| Formula | Space group | Method | Calculated bandgap [eV] |
|---|---|---|---|
| Re2Al | No. 139 | HSE | 0.0 |